With PBEsol ΔSCF on r2SCAN geometries, we obtain for the H-F pair (H_i–F_i) in m-zirconium dioxide (charge 0, atom: F with 3 Zr at 2.14 to 2.42 Å and 6 O at 2.27 to 2.63 Å, part of the defect) (remark: such values missed their lab check, which had only other elements) a ΔE_B(F 1s) relative to F_O (q = +1) of -1.57 eV.
Calculations on SiBr2N(CH3)2(ads) → N(CH3)2(ads) + SiBr2(ads) on ZrSi2(021) (Si termination, axis order c < a < b) with harmonic transition-state theory on RPBE//rev-vdW-DF2 yield a log10 k_fwd (s⁻¹) at 200 °C of 6.0, a log10 k_fwd (s⁻¹) at 300 °C of 7.1, a log10 k_fwd (s⁻¹) at 400 °C of 7.9 and a common logarithm of the rate constant of the back reaction in s⁻¹ per site, at 300 °C and unit coverages of 3.3.
With transition-state theory on r2SCAN+rVV10, we obtain for the reaction Hf-O + H2 → Hf-H + H-O of one molecule with one Hf-O bond in amorphous-phase HfO2 (breaking one 2.35 Å bond, chosen for its low saddle-point energy, between an attacked Hf with 6 O ligands and a leaving O linking 3 Hf at 101° and 139° to the bond) (remark: not checked against measurements; a learned potential made the glass; no tunnelling or back reaction) a decadic logarithm of the kinetic prefactor in s⁻¹ with the zero-point vibrational term at 25 °C of 13.9, a decadic logarithm of the kinetic prefactor in s⁻¹ with the zero-point vibrational term at 400 °C of 13.1 and a decadic logarithm of the kinetic prefactor in s⁻¹ with the zero-point vibrational term at 900 °C of 12.8.
With rev-vdW-DF2, we obtain for cyclo[CH2CH2CHCHCH] adsorbed on Si-terminated C49-TiSi2(021) (axes a < c < b) a minimum adsorbate–surface C–Si distance of 1.93 Å and a largest C-C bond length inside the adsorbate of 1.55 Å.